First-principles data

crystal, space group, system, functional, V/N [A^3/atom]
In3Mg2Y, P4/mmm, -, DFT (r2SCAN), 24
US2O9, P-1, -, r2SCAN+rVV10, 14
Co4Fe3Ge2, P-3m1, -, DFT (r2SCAN), 12
O6SbTeTl, Imma, no spin, DFT (r2SCAN), 15